Ga5Co2 (P63/mmc) / DFT-r2SCAN / density of states at the Fermi level 0.12 per eV per atom